Formula & Space group & Theory & Result \\
\hline
HfMn3 & I4mm & r²SCAN & ρ 8.87 g/cm^3; signed distance to the hull of all other phases (positive above) 211 meV atom⁻¹; atomization energy per atom 3.95 eV/atom; electronic DOS g(E$_F$) 0.50 per eV per atom \\
Ca$_2$InPN$_4$ & P2$_1$, monoclinic & r²SCAN & ρ 4.32 g/cm^3; signed distance to the hull of all other phases (positive above) 114 meV atom⁻¹; atomization energy per atom 4.55 eV/atom \\
GaAl$_2$P$_3$ & P3m1, trigonal & r²SCAN & ρ 2.93 g/cm^3; signed distance to the hull of all other phases (positive above) 2 meV atom⁻¹; atomization energy per atom 4.04 eV/atom \\
V$_3$GaC & Cmcm, orthorhombic & r²SCAN & ρ 6.49 g/cm^3; signed distance to the hull of all other phases (positive above) 15 meV atom⁻¹; atomization energy per atom 5.38 eV/atom; electronic DOS g(E$_F$) 0.54 per eV per atom \\
V$_4$O$_5$(PO$_4$)$_2$ & P1, triclinic & r2SCAN+U & ρ 3.91 g/cm^3; signed distance to the hull of all other phases (positive above) -4 meV atom⁻¹ \\
LiNiZn3 & Cmcm & r²SCAN & ρ 6.95 g/cm^3; signed distance to the hull of all other phases (positive above) 22 meV atom⁻¹; atomization energy per atom 2.33 eV/atom; electronic DOS g(E$_F$) 0.32 per eV per atom \\
Sc$_3$SiN$_2$ & P6$_3$/mmc, hexagonal & r²SCAN & ρ 3.83 g/cm^3; signed distance to the hull of all other phases (positive above) 98 meV atom⁻¹; atomization energy per atom 6.03 eV/atom; electronic DOS g(E$_F$) 0.18 per eV per atom \\
Ca$_3$ZnO$_4$ & P4/mmm, tetragonal & r²SCAN & ρ 4.04 g/cm^3; signed distance to the hull of all other phases (positive above) 84 meV atom⁻¹; atomization energy per atom 5.13 eV/atom \\